HgAg$_2$SiSe$_4$ (100) (I-42m, No. 121) (8.8 Å slab) was studied in DFT (r2SCAN), where its CBM depth below vacuum equals 5.4 eV.